trifluorosulfonium tetrafluoroborate (space group R3) | HSE06+D3 | net moment: 0.00 μB/atom
AgBi(CO3)2 (space group R3m) | rev-vdW-DF2 | net moment: 0.00 μB/atom
NaTmZnS3 (space group R3m) | r²SCAN+rVV10 (remark: 4f moments left out) | net moment: 0.00 μB/atom
tantalum(III) fluoride (space group Pm-3m) | r²SCAN+rVV10 | net moment: 0.50 μB/atom
Nb3C2N (space group P63/mmc) | DFT-r2SCAN | net moment: 0.00 μB/atom
Zr2B2N (space group P-6m2) | DFT-r2SCAN | net moment: 0.00 μB/atom
lanthanum dititanate (space group P2_1) | DFT-r2SCAN | net moment: 0.00 μB/atom
Na2PrIO6 (space group P2_1/c) | DFT-r2SCAN (remark: 4f moments left out) | net moment: 0.00 μB/atom
MgB2C2 (space group Pbcn) | DFT-r2SCAN | net moment: 0.00 μB/atom
hafnium tungstate (space group C2/c) | r²SCAN+U | net moment: 0.00 μB/atom
ordered CsRb1.5Na0.5TaO4 (space group R3) | PBE0 | net moment: 0.00 μB/atom
strontium scandate (space group Cmcm) | DFT-r2SCAN | net moment: 0.00 μB/atom
ZnBeSe2 (space group P-4m2) | DFT-r2SCAN | net moment: 0.00 μB/atom
ordered CuIn0.5Al0.5Se2 (space group I-4) | DFT-r2SCAN | net moment: 0.00 μB/atom
In2Ga3O6N (space group R3m) | DFT-r2SCAN | net moment: 0.00 μB/atom
Sc3MgNbP5 (space group P6_3mc) | DFT-r2SCAN | net moment: 0.00 μB/atom
Tl2Ge2O5 (space group Pbcn) | DFT-HSE06 | net moment: 0.00 μB/atom
Ge31Si (space group P-4m2) | DFT-r2SCAN | net moment: 0.00 μB/atom
copper dichloride (space group Pnnm) | r²SCAN+rVV10 | net moment: 0.00 μB/atom
BeSiS3 (space group P4_2/mnm) | r²SCAN+rVV10 | net moment: 0.00 μB/atom
ordered Sc0.5Al0.5N (space group Pna2_1) | DFT-r2SCAN | net moment: 0.00 μB/atom
HfTa2Nb5 (space group R-3m) | DFT-r2SCAN | net moment: 0.00 μB/atom
(BF3)(SeOF2)(CF4)2 (space group P1) | r²SCAN+D4 | net moment: 0.00 μB/atom
Zr3Ag (space group Fm-3m) | r²SCAN+rVV10 | net moment: 0.00 μB/atom